(21-31) rhombohedral CuO3V surface (R3c); r²SCAN (remark: may be polar); surface energy: 0.69 J/m2
(123) tetragonal ordered HgSn0.5Si0.5As2 surface (I-4); r2SCAN+rVV10; surface energy: 0.70 J/m2
(110) orthorhombic Cr4LuSi2 surface (Pnnm); r²SCAN; surface energy: 1.85 J/m2
(101) tetragonal Hg2Li4O3 surface (P4/mmm); r²SCAN; surface energy: 0.37 J/m2
(100) tetragonal CdF2O2Te surface (I4_1md); r²SCAN; surface energy: 0.28 J/m2
(001) tetragonal CoLaSi surface (P4/nmm); r²SCAN; surface energy: 0.37 J/m2
(201) orthorhombic BiCl8Sb surface (Pnma); r2SCAN+rVV10; surface energy: 0.11 J/m2
(110) tetragonal Cu3O4V surface (I-42m); r2SCAN+U+rVV10 (remark: perhaps lowered by a distortion); surface energy: 0.77 J/m2
(20-23) hexagonal C3MoRe4 surface (P-6m2); r²SCAN; surface energy: 3.82 J/m2
(100) tetragonal ordered Cd0.5Zn0.5Te surface (I-42d); r2SCAN+rVV10; surface energy: 0.50 J/m2
(221) cubic Bi4In3NaZn surface (P-43m); r2SCAN+rVV10; surface energy: 0.52 J/m2
(320) wurtzite-derived β-CuGaO2 surface; r2SCAN+U+rVV10 (remark: may be polar); surface energy: 1.27 J/m2